Computed values

[binary-encounter-Bethe (BEB) theory on Hartree-Fock orbitals with an ωB97M-V threshold] gaseous Mn(CO)5, name: pentacarbonylmanganese (remark: not checked against measurements; its ionization threshold is unsure; Hartree-Fock's electronic state may differ from DFT's): maximum total electron-impact ionization cross section = 15.1 Å², position of the maximum in the electron ionisation cross-section = 102 eV
[rev-vdW-DF2] N(CH3)2 adlayer/MoSi2(10-11) (hexagonal phase, Si-terminated), cell cross-section 1.07 nm^2 (remark: not checked against measurements; the surface itself rearranges): adlayer formation energy per adsorbate at 3.7 nm⁻², from CH4(g), NH3(g) and H2(g) = 1.12 eV, adlayer formation energy per adsorbate at 4.7 nm⁻², from CH4(g), NH3(g) and H2(g) = 1.23 eV, adlayer formation energy per adsorbate at 5.6 nm⁻², from CH4(g), NH3(g) and H2(g) = 1.43 eV, adlayer formation energy per adsorbate at 6.6 nm⁻², from CH4(g), NH3(g) and H2(g) = 1.83 eV
[HSE] zircon-type hafnium silicate, Ta_{Hf} center, atoms exchanged with reservoirs of the pure elements (remark: a hybrid suits this metal reservoir poorly; not checked against measurements): formation energy for EF in the middle of the band gap = 2.67 eV, q minimizing the formation energy E_f(q) at EF = Eg/2 above the VBM = 1 e, E_f(q = +1, EF = E_VBM) = -0.94 eV, E_f(q = 0, EF = E_VBM) = 3.84 eV, E_f(q = -1, EF = E_VBM) = 10.28 eV
[r²SCAN+rVV10] otherwise H-covered 4H-SiC(11-20), reaction CH3* → CH2* + H* (decomposition of an adsorbed fragment; the group's H moves to a surface C atom that is bonded to its site) at two bonded surface atoms (Si-CH3 and bare C), periodic surface cell, 1.07 nm² (remark: this method missed its lab check on barriers): activation energy barrier (Ea) = 1.91 eV, backward reaction barrier = 1.89 eV